Computed values

1. Sn2C3Si3 [Cm]: PBEsol near-Fermi-level density of states (DOS, window half-width ≈ 0.2 eV) 0.175 states/eV per atom
2. Mg3CdZn4O8 [Pm]: SevenNet-0 (machine-learned potential) compression modulus 120 GPa
3. cubic ZnCo2S4 [Fd-3m, #227]: PET-OMAD-S (machine-learned potential) atomic volume 15.2 Å³ per atom
4. NbWS4 [P-6m2], +1.5% biaxial strain in the (0001) plane: PBE+D3(BJ) strain along the (0001) plane normal -0.313 %
5. rhombohedral NaLiTaNbO6 [R3, #146], +3.6% biaxial (0001) strain at constant perpendicular cell length: HSE06@PBE calculated Eg 4.89 eV
6. tetragonal SrCaFe2O6 [P4/mmm, #123], (100) biaxial strain, ε = -3%: PBE near-Fermi-level density of states (DOS, window half-width ≈ 0.2 eV) 0.229 states/eV per atom, electron spin polarization in an energy window around EF -33.40 %, maximum spin magnetic moment on a single atom 2.630 μ_B, average in-plane stress (tensile positive) -8.669 GPa
7. LaReZn2 [P4/mmm]: WC avg. Fermi velocity vF 3.188 10⁵ m/s
8. monoclinic As2SeTe2 [C2/m, #12]: LDA enthalpy of formation 0.02 eV atom⁻¹